DFT results

Crystal & Symmetry & Functional & Result \\
\hline
gallium niobium fluoride (GaNbF₆) & P312, No. 149 & r2SCAN & CBM effective mass 11.00 mₑ \\
AgZn3Ga & Cmcm & r2SCAN & bulk modulus 85 GPa \\
W₄Al₁₁ intermetallic & P1̄, No. 2 & r2SCAN & heat of formation -0.1 eV atom⁻¹ \\
HfZrTiIn & P4/nmm & r2SCAN & plasma energy ħω_p 2.52 eV; root mean square (RMS) electron velocity on the Fermi surface 2.25 ×10⁵ m/s; ρλ 19.5 ×10⁻¹⁶ Ω m²; smallest intraband plasma frequency 1.41 eV; maximum plasma frequency 2.92 eV; resistivity–mean free path product along the best axis 14.7 ×10⁻¹⁶ Ω m² \\
Ba₂Pt₆BAs & R3̄m, No. 166 & r2SCAN & heat of formation -0.7 eV atom⁻¹ \\
manganese chromium oxide (Mn₃CrO₆) & R3̄, No. 148 & r2SCAN+U & Pugh's ratio B/G 2.05; longitudinal sound velocity 8.01 km/s; S-wave velocity VS 4.35 km/s; average sound speed v_avg 4.86 km/s; Debye temperature (ΘD) 665 K; glass limit of κ_lat 2.0 W/(m K) \\
La₂YCu₉ intermetallic & R3̄m, No. 166 & r2SCAN & bulk modulus 97 GPa \\
Pd₄SbAs & Cmc2₁, No. 36 & r2SCAN & Pd 4d projected DOS at the Fermi level (states/eV per Pd atom) 0.18; Sb 5s projected DOS at the Fermi level (states/eV per Sb atom) 0.057; Sb 5p projected DOS at the Fermi level (states/eV per Sb atom) 0.29; As 4s projected DOS at the Fermi level (states/eV per As atom) 0.048; As 4p projected DOS at the Fermi level (states/eV per As atom) 0.36 \\